{"compound": "tetragonal SrMgZnGa2", "space_group": "I-4m2, #119", "method": "optB88-vdW", "K_0 [GPa]": 49}
{"compound": "orthorhombic Y3SbSe2", "space_group": "Immm, #71", "method": "MACE-MPA-0 (machine-learned potential)", "K_0 [GPa]": 66}